Simulation summary

Crystal	Case	Method	Remark	Result
amorphous InGaZnO₄ cooled from the melt at 270 K/ps	O atom (bonded to 1 In and 3 Zn; 2.85 Å from the defect) at interstitial H (charge -1; as a hydroxyl; nearest metals Zn at 2.4 Å, Zn at 2.5 Å, Ga at 2.5 Å, Zn at 2.9 Å and Zn at 3.1 Å)	LAK on r2SCAN geometries	such values missed their lab check; a learned potential made the glass; metals trap two of the electrons, and in HSE06 such forms are almost never as stable as charge +1	¹⁷O C_Q 0.92 MHz
amorphous In-Ga-Zn oxide (In:Ga:Zn = 5:1:6)	O atom (bonded to 2 In and 2 Zn; 3.49 Å from the defect) at an O vacancy (charge 0; the missing O was bonded to 3 In and 1 Zn; nearest metals In at 1.5 Å, Zn at 1.8 Å, In at 2.3 Å, In at 2.9 Å and Zn at 3.3 Å)	r²SCAN	such values missed their lab check; a learned potential made the glass	¹⁷O C_Q 2.84 MHz; EFG asymmetry parameter η 0.56
a-InGaZnO (In:Ga:Zn = 2:1:2)	O atom (bonded to 1 In and 3 Zn at 1.94 to 2.32 Å), quenched, defect-free, sample ID 3	LAK on r2SCAN geometries	such values missed their lab check; a learned potential made the glass	¹⁷O C_Q -3.73 MHz
a-InGaZnO (In:Ga:Zn = 2:1:1)	O atom (bonded to 3 In and 1 Ga; 3.41 Å from the defect) at an O vacancy holding one H (charge -1; as H on metal; the missing O was bonded to 3 In and 1 Zn; nearest metals Ga at 1.6 Å, In at 1.7 Å, In at 2.4 Å, Zn at 3.0 Å and In at 3.6 Å)	LAK on r2SCAN geometries	such values missed their lab check; a learned potential made the glass; metals trap two of the electrons, and in HSE06 such forms are almost never as stable as charge +1	¹⁷O C_Q 1.71 MHz
amorphous Ga₂O₃	O atom (bonded to 3 Ga; 3.63 Å from the defect) at an O vacancy (charge +2; the missing O was bonded to 3 Ga; nearest metals Ga at 2.2 Å, Ga at 2.4 Å, Ga at 2.7 Å, Ga at 3.4 Å and Ga at 3.5 Å)	LAK on r2SCAN geometries	such values missed their lab check; a learned potential made the glass	¹⁷O C_Q 4.98 MHz
a-InGaZnO (In:Ga:Zn = 1:3:2)	O atom (bonded to 1 In, 2 Ga and 1 Zn; to 1 In, 1 Ga and 1 Zn without the defect; 3.65 Å from the defect) at an O vacancy (charge +2; the missing O was bonded to 3 Ga; nearest metals Ga at 1.7 Å, Ga at 1.9 Å, Zn at 3.1 Å, Zn at 3.3 Å and Ga at 3.4 Å)	LAK on r2SCAN geometries	such values missed their lab check; a learned potential made the glass; includes a lasting rearrangement of the glass	¹⁷O C_Q 4.06 MHz
amorphous In-Ga oxide (In:Ga = 1:1)	O atom (neighbours Ga at 1.86 Å (which has 5 O), In at 2.08 Å (5 O), In at 2.13 Å (6 O), In at 2.48 Å (6 O); 2.78 Å from the defect) at an O vacancy holding two H (charge 0; as two H on metals; the missing O was bonded to 1 In and 2 Ga; nearest metals Ga at 1.8 Å, In at 2.1 Å, Ga at 2.9 Å, Ga at 3.0 Å and Ga at 3.3 Å)	r²SCAN	such values missed their lab check; a learned potential made the glass; includes a lasting rearrangement of the glass	¹⁷O C_Q 2.98 MHz; EFG asymmetry parameter η 0.45